Simulation summary

According to DFT (PBEsol), cubic NaSr2TaS6 [Fm-3m] has a formation enthalpy of -1.1 eV per atom.

According to DFT (LDA), Ca6PAsCl6 [P4/mmm] (remark: doubtful: it includes the strain energy of another functional's geometry) has a formation enthalpy of -2.2 eV per atom.